Calculated properties

crystal  symmetry  case  method  remark  phononic thermal conductivity kph at 200 K [W/(m K)]  phononic thermal conductivity kph at 400 K [W/(m K)]  phononic thermal conductivity kph at 600 K [W/(m K)]
3C-SiC  F-43m  Mo on C's site, charge +2, Mo relaxed off the site, no free-carrier scattering, 1e20 defects/cm³  HSE06 (partly with r²SCAN force constants) + T-matrix and Boltzmann transport  the same calculation in r2SCAN missed its lab check on dopants that give free carriers; the defect's scattering is probably a little low; may not be converged in the phonon mesh; from a small supercell, whose images affect the defect strongly  203  133  102